Al₄NP₂As [P4̄m2] by DFT-PBEsol => lowest zone-center optical phonon frequency (negative if imaginary) 82.08 cm-1
Sn₃Si₅ [R3m] by MS-PBEl => V/N 25.6 Å3/atom
zinc-blende MgSe [F-43m], +1.5% biaxial strain in the (001) plane by PET-OMat-S (machine-learned potential) => V/N 27.2 Å3/atom
SnGe₃Si₂N₈ [R3m] by PET-OMat-S (machine-learned potential) => V/N 10.2 Å3/atom